Computed values

HSE06 ΔSCF on r²SCAN geometries run on amorphous InGaZnO_x (In/Ga/Zn molar ratio 2/1/2), O atom (neighbours Zn at 1.88 Å (which has 3 O), Zn at 1.94 Å (4 O), In at 2.03 Å (6 O); 3.02 Å from the defect) at an O vacancy (charge 0; the missing O was bonded to 1 In and 3 Zn; nearest metals Zn at 1.5 Å, Zn at 1.6 Å, In at 2.0 Å, Zn at 3.1 Å and Ga at 3.6 Å) (remark: not checked against measurements; a learned potential made the glass) finished: oxygen 1s core-level binding energy minus its mean value in the film without defects = -0.53 eV
HSE06 ΔSCF on r²SCAN geometries run on amorphous InGaZnO_x (In/Ga/Zn molar ratio 1/1/4), O atom (neighbours Zn at 1.97 Å (which has 3 O), Zn at 1.99 Å (4 O), In at 2.12 Å (6 O), Zn at 2.15 Å (4 O); H at 2.24 Å; 2.04 Å from the defect) at an O vacancy holding one H (charge -1; as H on metal; the missing O was bonded to 4 Zn; nearest metals Zn at 1.5 Å, Zn at 1.7 Å, In at 2.1 Å, Zn at 2.7 Å and Zn at 3.3 Å) (remark: not checked against measurements; a learned potential made the glass; it may ionize in a larger cell; metals trap two of the electrons, and in HSE06 such forms are almost never as stable as charge +1; without the cell's charged background, about 0.2 eV higher per unit of positive charge) finished: oxygen 1s core-level binding energy minus its mean value in the film without defects = -0.88 eV
r²SCAN ΔSCF on HSE06 geometries run on HfO2/Si(001) interface, O atom (bonded to 2 Hf at 1.98 to 1.99 Å with an angle of 128°; 2.5 Å into the amorphous HfO2 from the interface) in a stack (remark: atoms' shifts narrowly missed their lab check; one small model of the interface) finished: EB − ⟨EB⟩ for O 1s (average taken inside the amorphous HfO2) = -0.40 eV
PBEsol ΔSCF on HSE06+D3(BJ) geometries run on Al2O3 (amorphous) on (001) SnO, O atom (bonded to 4 Sn at 2.19 to 2.25 Å; 2.9 Å into the SnO from the interface) in a stack (remark: atoms' shifts narrowly missed their lab check; one small model of the interface) finished: O 1s XPS peak shift toward higher binding energy from the average position inside the SnO = -0.08 eV, initial-state contribution to the O 1s core-level shift relative to the mean line inside the SnO = -0.12 eV, final-state (relaxation) component of the O 1s chemical shift referenced to the mean peak position inside the SnO = 0.04 eV
r²SCAN ΔSCF on r²SCAN+rVV10 geometries run on pristine p(2×2)-reconstructed Si(100) with buckled dimers, O atom (bonded to C) of intact adsorbed CO2, coverage 0.85 per nm² (remark: not checked against measurements; less sure, as electrons probably drifted into a level that the hole pulls down) finished: O 1s core-level shift (CLS) from the line of O bound to C in gas-phase CO2 = -5.32 eV, screening contribution to the O 1s binding energy shift with respect to O bound to C in gaseous CO2 = -3.35 eV
PBEsol ΔSCF on r²SCAN geometries run on IGZO (P2/m), F_i-Sn_Ga associate, Ga and Zn ordered in rows, charge 0, atom: O with 1 Ga at 1.91 Å, 2 Zn at 2.04 to 2.05 Å and 1 Sn at 2.14 Å, 2.1 Å from the defect (remark: such values missed their lab check) finished: O 1s BE shift referenced to the same crystallographic site in the pristine host = 0.36 eV, O 1s core-level shift with respect to the site-averaged pristine bulk value = 0.46 eV
r²SCAN ΔSCF on HSE06 geometries run on SiO2/Si(110) interface, O atom (bonded to 2 Si at 1.61 Å with an angle of 152°; 2.2 Å from the defect's centre; 2.2 Å into the amorphous SiO2 from the interface) at an O vacancy (charge 0; 0.2 Å into the amorphous SiO2 from the interface) in a stack (remark: atoms' shifts narrowly missed their lab check; one small model of the interface) finished: O 1s binding energy shift relative to the average inside the defect-free amorphous SiO2 = -0.34 eV
HSE06 ΔSCF on r²SCAN geometries run on amorphous InGaZnO_x (In/Ga/Zn molar ratio 3/1/1), O atom (neighbours Zn at 1.99 Å (which has 4 O), In at 2.12 Å (6 O), In at 2.16 Å (5 O), In at 2.34 Å (5 O); 2.47 Å from the defect) at interstitial H (charge -1; as H on metal; nearest metals In at 1.9 Å, In at 2.1 Å, In at 2.9 Å, In at 3.2 Å and In at 3.7 Å) (remark: not checked against measurements; a learned potential made the glass; usually not the lowest form at this charge; includes a lasting rearrangement of the glass; without the cell's charged background, about 0.2 eV higher per unit of positive charge) finished: oxygen 1s core-level binding energy minus its mean value in the film without defects = -0.54 eV
r²SCAN ΔSCF on HSE06 geometries run on Ge(001)–GeO2 interface model 2, O atom (bonded to 2 Ge at 1.74 Å with an angle of 118°; 4.6 Å into the amorphous GeO2 from the interface) in a stack (remark: atoms' shifts narrowly missed their lab check; one small model of the interface) finished: EB − ⟨EB⟩ for O 1s (average taken inside the amorphous GeO2) = -0.02 eV
r²SCAN ΔSCF on r²SCAN+rVV10 geometries run on bare Pnma-NiSi(010) (shortest cell edge along b), O atom (bonded to H and C, and to Ni of the surface) of intact adsorbed EtCOOH, coverage 0.89 per nm² (remark: not checked against measurements; the thin slab distorts; the surface is metastable, as it has a lower form; at best metastable, as a reacted form is lower; a bond of the surface opens) finished: core-level O 1s binding-energy shift (relative to O bonded to H and C in gaseous EtCOOH, after adding the adsorbate-free surface's work function) = -2.95 eV, initial-state part of the O 1s shift (relative to O bonded to H and C in gaseous EtCOOH, after adding the adsorbate-free surface's work function) = 0.47 eV, final-state (screening) part of the O 1s shift (relative to O bonded to H and C in gaseous EtCOOH, after adding the adsorbate-free surface's work function) = -3.42 eV
LAK ΔSCF on r²SCAN geometries run on amorphous InGaZnO_x (In/Ga/Zn molar ratio 1/3/2), O atom (neighbours Ga at 1.93 Å (which has 5 O), Ga at 1.94 Å (5 O), Zn at 2.04 Å (5 O), In at 2.16 Å (5 O)), defect-free, quenched sample 7 (remark: not checked against measurements; a learned potential made the glass) finished: oxygen 1s core-level binding energy minus its mean value in the film without defects = 0.21 eV
r²SCAN ΔSCF on HSE06 geometries run on Si2N2O/Si(001) interface, O atom (bonded to 2 Si at 1.60 to 1.62 Å with an angle of 116°; 2.6 Å from the defect's centre; 4.1 Å into the amorphous Si2N2O from the interface) at a Si dangling bond (backed by two N and one O) with added OH (charge 0; 3.9 Å into the amorphous Si2N2O from the interface) in a stack (remark: atoms' shifts narrowly missed their lab check; one small model of the interface) finished: O 1s CLS vs. the same atom with the defect absent = 0.40 eV
r²SCAN ΔSCF run on HZO (Pc), H_i-F_O associate, polar orthorhombic phase, Hf and Zr in alternate (001) planes, charge 0, on the O site with 2 Zr at 2.04 to 2.16 Å and 1 Hf at 2.13 Å, atom: O with 2 Zr at 2.14 to 2.15 Å and 2 Hf at 2.16 to 2.27 Å, 4.3 Å from the defect (remark: such values missed their lab check) finished: O 1s BE shift referenced to the same crystallographic site in the pristine host = 0.23 eV, O 1s core-level shift with respect to the site-averaged pristine bulk value = 0.46 eV, initial-state contribution to the O 1s core-level shift relative to the same site in the perfect crystal = 0.22 eV, screening contribution to the O 1s binding-energy shift with respect to the corresponding site in the pristine crystal = 0.01 eV
r²SCAN ΔSCF run on amorphous InGaZnO_x (In/Ga/Zn molar ratio 4/1/1), O atom (neighbours Zn at 1.94 Å (which has 5 O), In at 2.10 Å (6 O), In at 2.19 Å (6 O), In at 2.27 Å (6 O)), defect-free, quenched sample 4 (remark: not checked against measurements; a learned potential made the glass) finished: oxygen 1s core-level binding energy minus its mean value in the film without defects = -0.38 eV
HSE06 ΔSCF on r²SCAN geometries run on amorphous InGaZnO_x (In/Ga/Zn molar ratio 1/1/2), O atom (of a hydroxyl; neighbours Ga at 1.94 Å (which has 4 O), Zn at 2.05 Å (4 O), Zn at 2.21 Å (5 O); H at 0.998 Å; 1.0 Å from the defect) at interstitial H (charge +1; as a hydroxyl; nearest metals Ga at 2.4 Å, Zn at 2.5 Å, Zn at 2.6 Å, Zn at 2.8 Å and Ga at 2.9 Å) (remark: a learned potential made the glass; without the cell's charged background, about 0.2 eV higher per unit of positive charge) finished: oxygen 1s core-level binding energy minus its mean value in the film without defects = 1.84 eV
r²SCAN ΔSCF on HSE06 geometries run on Al2O3 on Al0.25Ga0.75N(0001), O atom (bonded to 3 Al at 1.70 to 2.01 Å; 2.6 Å from the defect's centre; 2.9 Å into the amorphous Al2O3 from the interface at the N face (000-1) of Al0.25Ga0.75N) at an O vacancy (charge 0; 1.1 Å into the amorphous Al2O3 from the interface at the N face (000-1) of Al0.25Ga0.75N) in a stack (remark: atoms' shifts narrowly missed their lab check; one small model of the interface; the glass has partly ordered; atoms move off their sites) finished: O 1s binding energy shift relative to the average inside the defect-free amorphous Al2O3 = -0.10 eV
r²SCAN ΔSCF on r²SCAN+rVV10 geometries run on NH2/NH-terminated a-Si3N4 (4.3 NH2 nm⁻², 4.3 NH nm⁻²), O atom (in C6MoO6; bonded to C; 2.2 Å above the adsorbate-free surface's top heavy atom; one of 4 alike) of reacted Mo(CO)6 (turned into C6H2MoNO6 (with NH2 from the slab, on Si)), coverage 0.86 per nm² (remark: not checked against measurements; one small patch, and a learned potential made the glass; the surface is metastable, as it has a lower form; other products may be lower) finished: core-level O 1s binding-energy shift (relative to O bonded to C in gaseous hexacarbonylmolybdenum) = -2.51 eV, initial-state part of the O 1s shift (relative to O bonded to C in gaseous hexacarbonylmolybdenum) = -1.56 eV, final-state (screening) part of the O 1s shift (relative to O bonded to C in gaseous hexacarbonylmolybdenum) = -0.95 eV
HSE06 ΔSCF run on a-HfO2 on a-Al2O3, O atom (bonded to 2 Al at 1.81 to 1.84 Å and 1 Hf at 2.10 Å; 0.5 Å into the amorphous HfO2 from the interface) in a stack (remark: atoms' shifts narrowly missed their lab check; one small model of the interface) finished: EB − ⟨EB⟩ for O 1s (average taken inside the amorphous HfO2) = 0.25 eV
r²SCAN ΔSCF run on rutile tin dioxide, Zr_Sn, charge 0, atom: O with 2 Sn at 2.05 to 2.07 Å and 1 Zr at 2.09 Å, 2.1 Å from the defect (remark: such values missed their lab check) finished: O 1s core-level binding energy shift from the defect-free crystal = -0.19 eV, O 1s initial-state CLS vs. defect-free bulk = -0.20 eV, final-state contribution to the O 1s core-level shift relative to the perfect crystal = 0.01 eV
r²SCAN ΔSCF run on amorphous InGaZnO_x (In/Ga/Zn molar ratio 3/1/2), O atom (neighbours Zn at 1.98 Å (which has 4 O), Zn at 1.99 Å (5 O), In at 2.12 Å (6 O), In at 2.26 Å (5 O)), defect-free, quenched sample 6 (remark: not checked against measurements; a learned potential made the glass) finished: oxygen 1s core-level binding energy minus its mean value in the film without defects = 0.02 eV
PBEsol ΔSCF on HSE06 geometries run on amorphous Al2O3 on amorphous InGaZn4O7, O atom (bonded to 3 Al at 1.76 to 1.80 Å; 1.9 Å into the amorphous Al2O3 from the interface) in a stack (remark: atoms' shifts narrowly missed their lab check; one small model of the interface; includes this model's interface dipole) finished: EB − ⟨EB⟩ for O 1s (average taken inside the amorphous InGaZn4O7) = 1.27 eV, initial-state O 1s core-level shift with respect to the average line position inside the a-InGaZn4O7 = -0.27 eV, O 1s final-state shift vs. the mean BE inside the a-InGaZn4O7 layer = 1.54 eV
r²SCAN ΔSCF on r²SCAN+rVV10 geometries run on clean W(110) surface, O atom (in CO; bonded to C) of reacted Mo(CO)6 (split into C5MoO5 (on W) and CO (on W)), coverage 0.88 per nm² (remark: not checked against measurements; other products may be lower) finished: core-level shift (CLS) of O 1s, after addition of the surface's pre-adsorption work function, with respect to O bound to C in the free hexacarbonylmolybdenum(0) molecule = -3.90 eV, initial-state part of the O 1s shift (relative to O bonded to C in gaseous hexacarbonylmolybdenum, after adding the adsorbate-free surface's work function) = -0.92 eV, final-state (screening) part of the O 1s shift (relative to O bonded to C in gaseous hexacarbonylmolybdenum, after adding the adsorbate-free surface's work function) = -2.98 eV
LAK ΔSCF on r²SCAN geometries run on a-Ga-Zn-O (cation ratio Ga:Zn = 1:5), O atom (of a hydroxyl; neighbours Zn at 1.92 Å (which has 4 O), Zn at 2.03 Å (4 O), Zn at 2.14 Å (4 O); H at 0.993 Å; 0.99 Å from the defect) at interstitial H (charge -1; as a hydroxyl; nearest metals Zn at 2.4 Å, Zn at 2.4 Å, Zn at 2.6 Å, Zn at 2.6 Å and Zn at 2.7 Å) (remark: a learned potential made the glass; metals trap two of the electrons, and in HSE06 such forms are almost never as stable as charge +1; includes a lasting rearrangement of the glass; without the cell's charged background, about 0.2 eV higher per unit of positive charge) finished: oxygen 1s core-level binding energy minus its mean value in the film without defects = 1.41 eV
r²SCAN ΔSCF on HSE06 geometries run on a-HfO2 on a-InGaZn4O7, O atom (bonded to 3 Hf at 2.08 to 2.10 Å; 5.4 Å into the amorphous HfO2 from the interface) in a stack (remark: atoms' shifts narrowly missed their lab check; one small model of the interface; includes this model's interface dipole) finished: EB − ⟨EB⟩ for O 1s (average taken inside the amorphous InGaZn4O7) = -0.44 eV
PBEsol ΔSCF on r²SCAN geometries run on monoclinic gallium(III) oxide, H_i-Al_Ga associate, charge +1, on the Ga site with 6 O at 1.94 to 2.08 Å, atom: O with 1 H at 0.98 Å and 3 Ga at 1.94 to 2.14 Å, 1.0 Å from the defect (remark: such values missed their lab check) finished: O 1s BE shift referenced to the same crystallographic site in the pristine host = 2.45 eV, O 1s core-level shift with respect to the site-averaged pristine bulk value = 2.23 eV
r²SCAN ΔSCF run on monoclinic hafnia (P21/c), Zr_Hf, charge 0, atom: O with 2 Hf at 2.04 to 2.13 Å and 1 Zr at 2.06 Å, 2.1 Å from the defect (remark: such values missed their lab check) finished: O 1s BE shift referenced to the same crystallographic site in the pristine host = -0.01 eV, O 1s core-level shift with respect to the site-averaged pristine bulk value = -0.25 eV, initial-state contribution to the O 1s core-level shift relative to the same site in the perfect crystal = 0.04 eV, screening contribution to the O 1s binding-energy shift with respect to the corresponding site in the pristine crystal = -0.05 eV
HSE06 ΔSCF on r²SCAN geometries run on a-Ga-Zn-O (cation ratio Ga:Zn = 5:1), O atom (neighbours Ga at 1.81 Å (which has 4 O), Ga at 1.85 Å (4 O), Zn at 1.99 Å (4 O)), defect-free, quenched sample 2 (remark: not checked against measurements; a learned potential made the glass) finished: oxygen 1s core-level binding energy minus its mean value in the film without defects = 0.17 eV
PBEsol ΔSCF on r²SCAN+rVV10 geometries run on Mo(110)-(2×1) with 0.5 ML of O in threefold hollow sites, O atom (bonded to H and C, and to 2 Mo of the surface) of intact adsorbed BuOH, coverage 0.89 per nm² (remark: not checked against measurements) finished: core-level O 1s binding-energy shift (relative to O bonded to H and C in gaseous BuOH, after adding the adsorbate-free surface's work function) = 0.08 eV
RPBE ΔSCF on r²SCAN+rVV10 geometries run on clean Ir(111) surface, O atom (bonded to 2 H, and to Ir of the surface) of intact adsorbed H2O, coverage 0.98 per nm² (remark: not checked against measurements) finished: O 1s binding energy shift relative to O bonded to 2 H in gas-phase H2O, with the work function of the adsorbate-free surface added = -1.46 eV
r²SCAN ΔSCF on r²SCAN+rVV10 geometries run on clean Al(111) surface, O atom (bonded to H and C, and to Al of the surface) of intact adsorbed acetic acid, coverage 0.91 per nm² (remark: not checked against measurements) finished: O 1s CLS with the bare substrate's work function added, vs. gaseous AcOH (O site bonded to H and C) = -2.97 eV, initial-state part of the O 1s shift (relative to O bonded to H and C in gaseous AcOH, after adding the adsorbate-free surface's work function) = 0.41 eV, final-state (screening) part of the O 1s shift (relative to O bonded to H and C in gaseous AcOH, after adding the adsorbate-free surface's work function) = -3.38 eV
PBEsol ΔSCF on HSE06 geometries run on a-Y2O3 on a-SiO2, O atom (bonded to 2 Si at 1.62 to 1.64 Å with an angle of 130°; 5.7 Å into the amorphous SiO2 from the interface) in a stack (remark: atoms' shifts narrowly missed their lab check; one small model of the interface; includes this model's interface dipole) finished: EB − ⟨EB⟩ for O 1s (average taken inside the amorphous Y2O3) = 3.15 eV, initial-state O 1s core-level shift with respect to the average line position inside the a-Y2O3 = 1.43 eV, O 1s final-state shift vs. the mean BE inside the a-Y2O3 layer = 1.72 eV
r²SCAN ΔSCF on r²SCAN+rVV10 geometries run on hydroxylated wurtzite ZnO(0001) (5.6 bridging OH/nm²), O atom (in C2H5O3Zn; bonded to 2 O) of the adsorbed product of the step O-ZnEt* + O3 → O-Zn(OOOEt)* (earlier: ZnEt2 binds at O-H and loses Et as C2H6), coverage 0.92 per nm² (remark: not checked against measurements; the slab has an unscreened polarization field; the product may have lower forms; less sure, as electrons probably drifted into a level that the hole pulls down) finished: core-level O 1s binding-energy shift (relative to O bonded to 2 O in gaseous O3) = -10.12 eV, final-state (screening) part of the O 1s shift (relative to O bonded to 2 O in gaseous O3) = -2.88 eV